[LAK] CoSn-type RhPb, r2SCAN structure: product of bulk resistivity and electron mean free path for current along a, with constant mean free path = 47.8 ×10⁻¹⁶ Ω m², ρ₀λ product along c (constant mean free path approximation) = 6.58 ×10⁻¹⁶ Ω m², resistivity-mean free path product ρλ in the constant-λ approximation (from the orientationally averaged conductivity) = 15.5 ×10⁻¹⁶ Ω m²